Calculated properties

Q: What does MS0 give for Cu$_{4}$CaSbAs (No. 65) (remark: doubtful: it includes the strain energy of another functional's geometry)?
A: The formation energy referenced to the P42/mnm phases of CaCu$_{4}$Sb$_{2}$ and CaCu$_{4}$As$_{2}$ is 11.18 meV/atom.